{"compound": "ordered Ba0.75Sr0.25O", "space_group": "Pm-3m", "system": "+4.5% uniaxial strain along [001], other dimensions held", "method": "PBE", "remark": "doubtful", "E_strained − E_unstrained [meV atom⁻¹]": 13.00}
{"compound": "Ge2N4Si", "space_group": "P21/m", "system": "+1% uniaxial strain along [100]", "method": "SevenNet-l3i5 (machine-learned potential)", "E_strained − E_unstrained [meV atom⁻¹]": 0.757, "σ (uniaxial, tension positive) [GPa]": 2.047}
{"compound": "Al2Co2Ti", "space_group": "I4/mmm", "system": "+1% biaxial strain in the (001) plane", "method": "EAM (force field)", "E_strained − E_unstrained [meV atom⁻¹]": 0.490, "direction-averaged in-plane stress σip (positive for tension) [GPa]": 0.480}
{"compound": "MnP-type NiSi", "system": "-1.2% uniaxial strain along [001]", "method": "CHGNet 0.3.0 (machine-learned potential)", "E_strained − E_unstrained [meV atom⁻¹]": 0.240, "σ (uniaxial, tension positive) [GPa]": -0.489}
{"compound": "As2LiO7Sc", "space_group": "C2", "system": "-2.4% uniaxial strain along [100]", "method": "PBEsol", "E_strained − E_unstrained [meV atom⁻¹]": 2.313, "σ (uniaxial, tension positive) [GPa]": -2.221}
{"compound": "CIn2S", "space_group": "P3m1", "system": "+2% biaxial strain in the (0001) plane", "method": "MACE-MPA-0 (machine-learned potential)", "E_strained − E_unstrained [meV atom⁻¹]": 5.790, "direction-averaged in-plane stress σip (positive for tension) [GPa]": 2.096}
{"compound": "Al6Cu2Ru", "space_group": "I4/mmm", "system": "+3% biaxial strain in the (001) plane", "method": "PET-OMAD-S (machine-learned potential)", "E_strained − E_unstrained [meV atom⁻¹]": 12.61, "direction-averaged in-plane stress σip (positive for tension) [GPa]": 3.974}
{"compound": "ordered Hf0.5Ti0.5S2", "space_group": "P-3m1", "system": "+2.4% uniaxial strain along [0001], other dimensions held", "method": "r²SCAN+rVV10", "E_strained − E_unstrained [meV atom⁻¹]": 0.994, "σ (uniaxial, tension positive) [GPa]": 0.797}